Compound & Space group & System & Method & Calculated gap between filled and empty levels [eV] \\
\hline
ordered In$_{0.25}$Ga$_{0.75}$As$_{0.5}$Sb$_{0.5}$ & P3m1, No. 156 & tin substituting for arsenic (next to 4 Ga), 12.5% Sn doping, +1.6% biaxial strain in the (0001) plane & PBE & 0.000 \\